Calculated properties

With r2SCAN+rVV10, we obtain for the etch step (*Si)(*SiH)2Si• + C2F6(g) → (*Si)(*SiH)2SiF + CF3(CF2)(g) (the dangling bond taking F from C2F6) on Si(110) with a single hydrogen atom chemisorbed on each first-layer silicon atom (lateral cell size: 1.25 nm²) (remark: not checked against measurements) an adsorption energy of the pre-reaction complex (negative if exothermic) of -0.18 eV, an energy of reaction for infinitely separated reactants and products of -0.48 eV, an energy change on forming the adsorbed products from the separated reactants of -0.73 eV and a desorption energy of the gas-phase product of 0.25 eV.
With HSE06-D3(BJ)//r2SCAN+rVV10 with a ωB97M-V cluster correction, we obtain for the etch step (*O)3SiF + CF2(g) → (*O)2SiF-CF2-*O (CF2 inserting into the Si-O back bond) on a-SiO2 with a surface fluorine concentration of 4.1 at./nm² (reacting Si (initial bonds F 1.56, O 1.61, O 1.62, O 1.64 Å, 1.62 Å bond broken), 1.45 nm² cell area) (remark: not checked against measurements; one patch of a glass that a learned potential made; one site of one small amorphous model; the surface is metastable, as it has a lower form) an adsorption energy of the pre-reaction complex (negative if exothermic) of -0.27 eV and an E(product) − E(separated reactants) of -1.17 eV.
Calculations on the etch step (*Ge)SiH3 + H2O(g) → *GeH + SiH3(OH)(g) (H2O breaking the last Si-Ge back bond) on Ge(111) with a single hydrogen atom chemisorbed on each first-layer germanium atom (lateral cell size: 1.25 nm²) with rev-vdW-DF2//r2SCAN+rVV10 (remark: not checked against measurements) yield an adsorption energy of the pre-reaction complex (negative if exothermic) of -0.13 eV, an energy of reaction for infinitely separated reactants and products of -0.27 eV, an energy change on forming the adsorbed products from the separated reactants of -0.48 eV and a desorption energy of the gas-phase product of 0.21 eV.
With RPBE//r2SCAN+rVV10, we obtain for the reaction SiH2(NEt2)2 → SiH2(NEt2)* + NEt2* (dissociative adsorption) on bare α-Al2O3(0001) (1.37 nm² cell) (remark: not checked against measurements) an energy of adsorption of the unreacted species (exothermic taken as negative) of -1.11 eV, an energy of reaction from isolated reactants to product of 0.11 eV and a reaction energy from the separated reactants to the product, at the best site found of 0.17 eV.
Calculations on the reaction Al-N-H* + AlCl3 → Al-N-AlCl2* + HCl (next cycle's ligand exchange; following N-H* + AlMe3 → N-AlMe2* + CH4 and then N-AlMe2* + NH3 → N-AlMe(NH2)* + CH4 and then N-AlMe(NH2)* + NH3 → N-Al(NH2)2* + CH4; the grafted Al is bonded to one N and two NH2 of the surface) on β-Si3N4(0001) with 6.0 NH2 and 6.0 NH per nm² (1.50 nm² cell) with rev-vdW-DF2//r2SCAN+rVV10 (remark: not checked against measurements) yield an energy of adsorption of the unreacted species (exothermic taken as negative) of -2.59 eV, an energy of reaction ΔE_r (reactants and products both separated) of -0.92 eV, a pre-desorption reaction energy E_rxn (vs. separated reactants) of -1.80 eV and a desorption energy of the gas-phase product of 0.88 eV.